DFT results

Crystal & Space group & System & Method & Remark & Result \\
\hline
Ti$_2$ZrMoC$_4$ & R3m, rhombohedral & $\mathrm{V_{C}}^{0}$ defect (next to 3 Mo and 3 Ti), 32-site supercell, all Δμ = 0 relative to the elemental phases & PBEsol & - & formation energy -0.12 eV \\
AgNiTe$_2$ & R$\bar{3}$m, rhombohedral & $\mathrm{Co_{Ag}}$ defect, 1 of 7 replaced & r²SCAN & - & substitution energy 0.94 eV \\
Y$_2$Fe$_2$CSi$_2$ & C2/m, monoclinic & - & PET-OMat-S (machine-learned potential) & - & VRH shear modulus G 81.22 GPa; VRH Young's modulus 200.8 GPa; Hill-averaged Poisson ratio 0.236; longitudinal wave velocity of the polycrystalline aggregate 6.532 km/s; transverse elastic wave velocity in the polycrystal 3.838 km/s; elastic-constant Debye temperature T$_D$ 509.2 K \\
BaSrPtSi (11$\bar{2}$0) surface & R3m, rhombohedral & t$_{film}$ = 4.3 Å & r²SCAN+SOC & - & D(E) averaged from about 0.2 eV below to about 0.2 eV above E$_F$ 0.838 states/eV per atom \\
FeSbSe (010) surface & P2$_1$/c, monoclinic & t$_{film}$ = 6.0 Å & WC & doubtful: it includes the strain energy of another functional's geometry & surface energy 1.18 J/m^2 \\
K2Pd2CoS4 & Fmmm & (110) surface, 5.3 Å film & HISS & doubtful: this k-mesh is coarse for a metal & ionization potential (IP) 3.93 eV \\
silver cadmium iodide (101) surface & I$\bar{4}$2m, tetragonal & t$_{film}$ = 17.0 Å & HISS & doubtful: it includes the strain energy of another functional's geometry & surface energy 0.08 J/m^2 \\
Nb$_2$FeB$_2$ & P4/mbm, tetragonal & $\mathrm{Ru_{Fe}}$ defect, 1 of 6 replaced & PBEsol & - & lattice parameter a 5.848 angstrom; c lattice constant 3.273 angstrom; ⟨d$_{NN}$⟩ (dopant site, 4-fold coordination) 2.366 angstrom; relative change in volume per atom 0.946 % \\
BaCa$_2$Br$_6$ (11$\bar{2}$0) surface & P$\bar{3}$1m, trigonal & t$_{film}$ = 3.7 Å & HSE06 & - & surface energy 0.21 J/m^2 \\
TaRhGe & Pnma & (010) surface, 3.8 Å film & r²SCAN & - & D(E) averaged from about 0.2 eV below to about 0.2 eV above E$_F$ 0.798 states/eV per atom \\
Sn$_2$GeSi$_9$ & P1, triclinic & $\mathrm{P_{Sn}}$ defect (next to 2 Ge and 2 Si), 1 of 4 replaced & SG4 & doubtful: it includes the strain energy of another functional's geometry & substitution energy -0.13 eV \\
Np$_2$Rh$_2$In (100) surface & P4/mbm, tetragonal & t$_{film}$ = 3.7 Å & r²SCAN & - & net spin moment 1.68 μB/atom \\
Au & Im-3m & Rh substituting for Au, 1 in 32 & HISS & - & D(E) averaged from about 0.4 eV below to about 0.4 eV above E$_F$ 0.258 states/eV per atom \\
YPtZnAl$_2$ & I4mm, tetragonal & $\mathrm{Al_{Pt}}^{0}$ defect, 25 atoms/cell & r²SCAN & - & average outward displacement of the defect's nearest neighbors 0.035 angstrom; max. displacement of host atoms 0.087 angstrom \\
Ti$_4$Ag$_3$Au$_5$ & Imm2, orthorhombic & - & PBEsol & - & D(E) averaged from about 0.4 eV below to about 0.4 eV above E$_F$ 0.434 states/eV per atom \\
Cd2GeSe4 & I-4 & As substituting for Se, 1 in 20 & HSE06 & - & theoretical largest energy gap near the Fermi level 1.371 eV; theoretical ε(lowest unoccupied) − ε(highest occupied) 1.371 eV; net spin magnetisation per cell 1 μB; maximum local spin moment 0.416 μB \\
Hf$_2$TiS$_4$Se$_2$ & - & $\mathrm{Se_{S}}^{0}$ defect (next to 2 Hf and 1 Ti) in a sheet, 27 atoms/cell & r²SCAN & - & z$_{max}$ − z$_{min}$ of the atomic positions 3.128 angstrom; average outward displacement of the defect's nearest neighbors 0.016 angstrom; max. displacement of host atoms 0.023 angstrom \\
ZrTiN & Pmmn & (010) surface, 10.3 Å film & r²SCAN & - & D(E) averaged from about 0.2 eV below to about 0.2 eV above E$_F$ 0.703 states/eV per atom \\
In4Se3S & P1 & - & HSE06+D3 & doubtful: it relaxed to a cell whose proportions differ from the given one's by over 8% & theoretical band-gap energy 2.10 eV \\
Y3NiIn3Sn2 & P-62m & (10-10) surface, 19.5 Å film & vdW-DF2 & - & E$_{vac}$ − E$_F$ 3.28 eV \\
Ba2Y2SbAs & Cmcm & - & r²SCAN & - & D(E) averaged from about 0.4 eV below to about 0.4 eV above E$_F$ 1.042 states/eV per atom; energy relative to the composition-weighted average of BaYAs and BaYSb in their I4/mmm forms 16.61 meV per atom \\
Cs$_4$Na$_2$Li$_2$TeSe$_3$ & Fmm2, orthorhombic & - & PBEsol & - & formation enthalpy -1.10 eV/atom \\
Sc$_9$In$_3$O$_2$ & P$\bar{3}$m1, trigonal & $\mathrm{Br_{O}}$ defect, 1 of 4 replaced & r²SCAN & - & lattice parameter a 6.414 angstrom; c lattice constant 7.936 angstrom; ⟨d$_{NN}$⟩ (dopant site, 6-fold coordination) 2.516 angstrom; relative change in volume per atom 5.619 % \\
TaNbWMo & Cmmm, orthorhombic & - & PBEsol & - & D(E) averaged from about 0.4 eV below to about 0.4 eV above E$_F$ 0.690 states/eV per atom \\